Computed values

When the Cd_In–Si_In pair in cubic InP (space group No. 216) (charge 0) is calculated with r2SCAN meta-GGA, the Q_P (Bader, single atom at r = 4.4 Å from the defect centre) is -0.81 e, the Q_In (Bader, single atom at r = 4.6 Å from the defect centre) is 0.82 e and the In Bader charge averaged over 4 atoms located 5.4 Å from the center of the defect is 0.82 e.